Calculated properties

r2SCAN molecular dynamics gives the recoil ejection of O from the surface of monoclinic ZrO₂(1̄11) after fluorination to a coverage of 18.0 F/nm² (θ = 50° from the outward normal, φ random over open azimuths, O with 3 O-Zr surface bonds sitting 1.89 Å beneath the highest atom, 1.33 nm² cell, T = 0 K) (remark: not checked against measurements) an outward kinetic energy left to the O once it has escaped (estimated after a recoil of 16.4 eV) of 1.74 eV and an outward kinetic energy left to the O once it has escaped (estimated after a recoil of 21.17 eV) of 4.78 eV.